Simulation summary

Task: estimate the DFT-r2SCAN result for an O atom (bonded to 1 In, 1 Ga and 1 Zn at 1.81 to 2.16 Å) in amorphous InGaZnO4 (cooled at 3 K/ps) (defect-free, quenched sample 3) (remark: such values missed their lab check; a learned potential made the glass).
Answer: quadrupole coupling C_Q of ¹⁷O 5.43 MHz and field-gradient asymmetry η 0.75

Q: What does r²SCAN+rVV10 give for one Kr atom in vitreous SiO₂ (at one cell's lowest site, centred 3.05 Å from the nearest atom of the undisturbed glass, closest contact Kr to O 3.13 Å) (remark: not checked against measurements; a learned potential made the glass)?
A: The solution energy (from the free gas, negative if bound) is -0.19 eV and the zero-point correction to the solution energy is 0.01 eV.